Calculated properties

Calculations on tetragonal CaY2S2F4 (I4/mmm, no. 139) with HSE yield a computed direct band gap of 2.70 eV. With GGA-PBEsol, we obtain for hexagonal Nb2Fe3Co (P63/mmc, no. 194) a calculated density of 9.18 g/cm3, a signed distance to the hull of all other phases (positive above) of 5 meV/atom and an electronic DOS g(EF) of 1.40 per eV per atom. Calculations on interstitial Ni (Ni(i)) in trigonal Ca3Al3SbSi2O14 (P321, no. 150) with the study of a defect (r2SCAN, against HSE06's band edges) yield a defect formation energy at mid-gap under the most favorable growth conditions of 2.35 eV and a ΔEf of the interstitial (EF at mid-gap, μ of the pure element) of 2.25 eV. With r²SCAN, we obtain for monoclinic Sc2Ta2C3 (C2/m, no. 12) a bulk elastic modulus of 176 GPa. With r²SCAN, we obtain for orthorhombic Cu3In (100) (Pmmn, no. 59) a surface energy σ of 1.17 J m⁻². With r2SCAN+rVV10, we obtain for monoclinic Na3ZrNbSi3O12 (Cc, no. 9) a formation enthalpy of -2.94 eV atom⁻¹. With r2SCANh, we obtain for trigonal RbBa7Ta16O48 (P-31m, no. 162) a formation enthalpy of -3.19 eV atom⁻¹. Calculations on cubic HfTiW4 (210) (F-43m, no. 216) with r²SCAN yield a surface energy σ of 3.31 J m⁻². With the study of adsorption in HSE06 (starting from r2SCAN's structures), we obtain for orthorhombic In2(TeO3)3 (100) (Pnma, no. 62) a hydrogen adsorption energy calculated with the HSE06 hybrid functional of 0.51 eV. With RPBE, we obtain for tetragonal La3Nb2N6 (103) (I4/mmm, no. 139) an O adsorption energy (RPBE) of -2.311 eV. With HSE, we obtain for YCrO3 (Pnma) a computed bandgap of 4.43 eV. With r2SCAN+DMFT at 600 K, paramagnetic, we obtain for orthorhombic Mo2O4(PO4) (P212121, no. 19) (double counting: following, kelvin: 600) a computed paramagnetic-phase band gap from dynamical mean-field theory of 0.0 eV and a DMFT quasiparticle mass enhancement m*/mb of 1.20.